First-principles data

Pb₂GeSn (space group Pmm2), under 3 GPa pressure; r2SCAN; lattice constant a 4.471 Å; lattice constant b 4.514 Å; lattice constant c 13.07 Å; density 7.628 g/cm³; mean distance to the nearest neighbour 2.725 Å; shortest distance from Sn to its first shell of neighbours 2.663 Å